Calculated properties

Within TPSS, tetragonal cobalt gold nickel silicide (CoAu2Ni3Si6) in No. 99 is found to have a DOS near EF (about ±0.4 eV) of 0.354 states/eV per atom.
orthorhombic intermetallic FePd2PtNi4 in No. 47 was studied in PET-OMat-S (machine-learned potential), where its softest optical mode frequency at q = 0 (negative if unstable) equals 95.37 cm⁻¹.
Within SOGGA11, monoclinic platinum palladium germanide (PtPd3Ge4) in No. 6 is found to have a DOS near EF (about ±0.2 eV) of 0.271 states/eV per atom.
Within DFT-r2SCAN, Ir3Au in I4/mmm is found to have a lattice parameter along the a axis of 3.917 Å, a c-axis length of 7.815 Å, a volumetric mass density of 21.43 g cm⁻³, a mean nearest-neighbor separation of 2.766 Å and a closest interatomic contact involving gold of 2.766 Å.
Pd3In2 in Fddd was studied in DFT-PBEsol, where its formation energy per atom equals -0.35 eV atom⁻¹.
tetragonal intermetallic MgCdY6In4 in No. 123 was studied in DFT-PBEsol, where its K0 equals 61 GPa.
Within DFT (LDA), monoclinic intermetallic VPt4 in No. 12 (remark: doubtful: it includes the strain energy of another functional's geometry) is found to have a formation energy per atom of -0.37 eV atom⁻¹.
monoclinic tantalum vanadium cobalt germanide (TaV3Co4Ge4) in No. 6 was studied in DFT-r2SCAN, where its average volume per atom equals 12.9 Å³/atom.
triclinic CaBaP2Te3Se3 in No. 1 was studied in DFT (LDA), where its computed energy gap equals 1.23 eV.
Within DFT-HSE06, trigonal barium strontium tantalum oxide (Ba3SrTa2O9) in No. 164 is found to have a formation energy per atom of -3.12 eV atom⁻¹.
trigonal CdZn2SeTe2 in No. 156 was studied in DFT-r2SCAN, where its Debye temperature from elastic wave velocities equals 210.2 K.
Within r2SCAN+rVV10, LiNbO3-type MgTiO3 in R3c (+1.5% uniaxial strain along [1-100]) is found to have an orientationally averaged effective hole mass (harmonic average) of 2.017 m0.
Within rev-vdW-DF2, YbCl2 in P-3m1 (remark: 4f levels left out) is found to have an orientationally averaged effective hole mass (harmonic average) of 1.483 m0.
Se in C2/c was studied in rev-vdW-DF2, where its electron effective mass equals 0.63 m0.
trigonal tantalum iron telluride (TaFeTe2) in No. 156 (parallel spin configuration) was studied in r2SCAN+D3(BJ), where its average volume per atom equals 24.2 Å³/atom.
Within DFT-PBEsol, Zr4MoN4 in I4/m (-0.75% biaxial strain in the (001) plane) is found to have a computed energy gap of 0.00 eV.